- BC8 germanium, (110) in-plane biaxial strain of +3%: PET-OMat-S (machine-learned potential) strain energy per atom 13.37 meV per atom, direction-averaged in-plane stress σip (positive for tension) 3.142 GPa
- Hf3ZrO8 (space group Pmm2, orthorhombic), ε_[001] = -0.5%, uniaxial: DFT-LDA strain energy per atom 0.362 meV per atom, uniaxial tensile stress (negative in compression) -1.817 GPa